Calculated properties

barium cuprate (space group Cmcm), (0 1 0) surface plane, O termination above Ba
functional: r2SCAN
azimuthally averaged tensile surface stress: 1.8 N/m

As1 Ca2 O1 Sb1 Sr2 (space group I4mm), (1 0 0) surface plane, As1 Ca2 O1 Sb1 Sr2 termination above As1 Ca2 O1 Sb1 Sr2
functional: r2SCAN+rVV10
azimuthally averaged tensile surface stress: 0.3 N/m

P1 Si2 Ti6 (space group P-62m), (10-10) surface plane, Ti termination above Si
functional: r2SCAN
azimuthally averaged tensile surface stress: 1.0 N/m

O29 Ta12 (space group C2/m), (2 0 -1) surface plane, O (out of TaO) termination above Ta (out of TaO2), 2 O (out of TaO2), Ta (out of TaO) and 2 O
functional: r2SCAN
azimuthally averaged tensile surface stress: 4.1 N/m

Bi2 Cl7 Tl1 (space group P-1), (0 1 0) surface plane, Cl termination above Cl and Cl
functional: r2SCAN+rVV10
azimuthally averaged tensile surface stress: 0.2 N/m

Al1 Pt4 Zn3 (space group I4/mmm), (0 0 1) surface plane, a half-occupied layer of Zn termination above 2 Pt
functional: r2SCAN
azimuthally averaged tensile surface stress: 0.5 N/m

YRhB4 (space group Pbam), (041) surface, ending in 2 B over B
functional: r2SCAN
azimuthally averaged tensile surface stress: 2.4 N/m

stannous iodide (space group C2/m), (1 0 0) surface plane, a half-occupied layer of Sn termination above I
functional: r2SCAN+rVV10
azimuthally averaged tensile surface stress: 0.1 N/m

open-framework elemental silicon (Si24), (0 1 1) surface plane, Si termination above Si and Si
functional: r2SCAN
azimuthally averaged tensile surface stress: -0.3 N/m

fcc elemental iron (space group Fm-3m), (1 1 1) surface plane, Fe termination above Fe
functional: r2SCAN
azimuthally averaged tensile surface stress: 1.6 N/m

Ir3 Si2 (space group P-3m1), (10-10) surface plane, a half-occupied layer of Ir termination above IrSi
functional: r2SCAN
azimuthally averaged tensile surface stress: 2.1 N/m

O1 Sc6 (space group P-31m), (0001) surface plane, a half-occupied layer of O termination above 3 Sc
functional: r2SCAN
azimuthally averaged tensile surface stress: 0.0 N/m